rev-vdW-DF2 on r2SCAN+rVV10 geometries gives one Ta atom on free-standing pristine monolayer 1T-TiS2 (remark: the same calculation in r2SCAN+rVV10 missed its lab check) a penetration transition-state energy vs. free atom of -5.96 eV.
rev-vdW-DF2 on r2SCAN+rVV10 geometries predicts that single Y adatom on a free-standing pristine 1T-PtSe₂ monolayer (remark: the same calculation in r2SCAN+rVV10 missed its lab check; may not be converged) has a penetration transition-state energy vs. free atom of -3.73 eV.
rev-vdW-DF2 on r2SCAN+rVV10 geometries gives one Pd atom on free-standing monolayer 1T-PtSe2 with one Pt vacancy (remark: the same calculation in r2SCAN+rVV10 missed its lab check; may not be converged; the highest hop lies on one face, not in the crossing) a penetration transition-state energy vs. free atom of -2.31 eV and an energy relative to an adatom on the pristine sheet at the transition state for passing through of 0.12 eV.
RPBE on r2SCAN+rVV10 geometries predicts that one Ir atom on free-standing monolayer 1H-WSe2 with O in place of one Se of the upper face (remark: the same calculation in r2SCAN+rVV10 missed its lab check; the saddle is unconfirmed) has a penetration transition-state energy vs. free atom of 0.11 eV and an energy relative to an adatom on the pristine sheet at the transition state for passing through of 1.96 eV.